{"compound": "cubic Mo", "space_group": "Im-3m, no. 229", "system": "ruthenium impurity atom on the (110) facet, unreconstructed, with the step along [1-11], on the vicinal (5 4 -1) surface with terraces 11.5 Å wide, one Ru per 8.1 Å of step, with Ru attached to the step as an adatom", "method": "DFT-PBEsol", "remark": "converged only to about 0.04 eV", "work function change relative to the clean surface [eV]": -0.01}
{"compound": "cubic Cu", "space_group": "Fm-3m, no. 225", "system": "aluminum impurity atom on the (100) facet, unreconstructed, with the step along [011], on the vicinal (9 -1 1) surface with terraces 11.4 Å wide, one Al per 7.6 Å of step, with Al in place of a top-layer Cu atom at the step's foot", "method": "DFT-PBEsol", "remark": "converged only to about 0.04 eV", "work function change relative to the clean surface [eV]": 0.01}
{"compound": "Ni", "space_group": "Fm-3m", "system": "adsorbed atomic S on the (111) surface, unreconstructed, with the A step (close-packed, with a square microfacet), on the vicinal (557) surface with terraces 12.0 Å wide, one S per 7.3 Å of step, with S in the terrace's middle, in an hcp hollow, bonded to 3 Ni of the terrace", "method": "DFT-PBEsol", "remark": "converged only to about 0.04 eV", "work function change relative to the clean surface [eV]": 0.03}
{"compound": "hexagonal Ru", "space_group": "P6_3/mmc, no. 194", "system": "aluminum impurity atom on the (0001) facet, unreconstructed, with the A step (close-packed, with a square microfacet), on the vicinal (01-19) surface with terraces 10.5 Å wide on average, between A and B steps in turn, one Al per 8.1 Å of step, with Al as an adatom on the terrace, in an hcp hollow", "method": "DFT-PBEsol", "remark": "converged only to about 0.04 eV", "work function change relative to the clean surface [eV]": -0.22}
{"compound": "cubic Rh", "space_group": "Fm-3m, no. 225", "system": "atomic oxygen adsorbed on the (111) surface, unreconstructed, with the B step (close-packed, with a triangular microfacet), on the vicinal (332) surface with terraces 12.3 Å wide, one O per 8.0 Å of step, with O in the terrace's middle, in an fcc hollow, bonded to 3 Rh of the terrace", "method": "DFT-PBEsol", "remark": "converged only to about 0.04 eV", "work function change relative to the clean surface [eV]": 0.16}
{"compound": "cubic Ag", "space_group": "Fm-3m, no. 225", "system": "atomic chlorine adsorbed on the (111) surface, unreconstructed, with the A step (close-packed, with a square microfacet), on the vicinal (557) surface with terraces 14.1 Å wide, one Cl per 8.6 Å of step, with Cl at the step, in an fcc hollow, bonded to 1 Ag of the step's edge and 2 Ag of the terrace", "method": "DFT-PBEsol", "remark": "converged only to about 0.04 eV", "work function change relative to the clean surface [eV]": 0.28}
{"compound": "W", "space_group": "Im-3m", "system": "solute Cu on the (110) surface, unreconstructed, with the step along [1-11], on the vicinal (5 4 -1) surface with terraces 11.6 Å wide, one Cu per 8.2 Å of step, with Cu attached to the step as an adatom", "method": "DFT-PBEsol", "remark": "converged only to about 0.04 eV", "work function change relative to the clean surface [eV]": -0.03}
{"compound": "cubic Pt", "space_group": "Fm-3m, no. 225", "system": "atomic hydrogen adsorbed on the (111) surface, unreconstructed, with the A step (close-packed, with a square microfacet), on the vicinal (557) surface with terraces 13.6 Å wide, one H per 8.3 Å of step, with H in the terrace's middle, in an hcp hollow, bonded to 3 Pt of the terrace", "method": "DFT-PBEsol", "remark": "converged only to about 0.04 eV", "work function change relative to the clean surface [eV]": -0.02}